Computed values

GGA-PBEsol predicts that the (100) facet of FePt₂Ni [I4̄m2, No. 119] (9.3 Å film) has a density of states within about 0.2 eV of the Fermi energy of 1.114 states/eV per atom, a spin polarization ratio near the Fermi energy of -44.38 % and a maximum local spin moment of 3.201 μB. r²SCAN predicts that the (101̄1) facet of CoNi₂Al₂ [R3̄m, No. 166] (9.1 Å film) has a density of states within about 0.2 eV of the Fermi energy of 0.683 states/eV per atom, a spin polarization ratio near the Fermi energy of -34.96 % and a maximum local spin moment of 1.307 μB.